First-principles data

At the MS-B86bl level, Ti3Rh2Cu2Al [Pmm2, #25] (+2.4% (001) biaxial strain) shows a computed band gap of 0.00 eV.